{"formula": "HfO2", "sg": "Pca21", "case": "Y on Hf's site, charge +1, spin 1, about C1 symmetry, nucleus: Y with 7 O at 2.14 to 2.41 Å, part of the defect, 4.63 Å from the atom with the most spin", "xc": "PBEsol on HSE06 geometries", "remark": "a lower, rearranged state exists; the defect's images may have set the spin's place; the electron may be partly the host's own", "spin-up minus spin-down electron count in the atom's Voronoi cell [electrons]": 0.003}
{"formula": "Si-I", "case": "complex of Se at a substitutional site and Ga at a substitutional site, charge 0, spin 1/2, about C3v symmetry, nucleus: Si with 4 Si at 2.36 Å, 5.84 Å from the atom with the most spin, mean of 3 alike", "xc": "PBEsol on HSE06 geometries", "remark": "probably depends on the cell's size", "spin-up minus spin-down electron count in the atom's Voronoi cell [electrons]": 0.005}
{"formula": "β-SiC", "case": "complex of a C-on-Si antisite defect and a B dopant on a Si site, 3C polytype, charge 0, spin 1/2, about Cs symmetry, nucleus: C with 4 Si at 1.88 to 1.89 Å, 2.94 Å from the atom with the most spin, mean of 2 alike", "xc": "r2SCAN on HSE06 geometries", "spin-up minus spin-down electron count in the atom's Voronoi cell [electrons]": 0.038}